Formula, Space group, System, Functional, Remark, Result
Rb3SeTaTe3, Cm, "Cm-ordered, unlike-pair fraction 47%", PBEsol, "doubtful: the cells may differ in a second way, such as a distortion that only some of them made, so their differences needn't come from the stated change", energy relative to the R3m order -0.520 meV/atom
Ca6O2SiSn, P4/mmm, ε_biax = -1.2% in the (110) plane, r2SCAN, -, lattice constant a 6.723 Å; lattice constant c 4.706 Å; density 3.274 g/cm³; mean distance to the nearest neighbour 2.557 Å; shortest distance from Si to its first shell of neighbours 3.289 Å; longest distance from Si to its first shell of neighbours 3.361 Å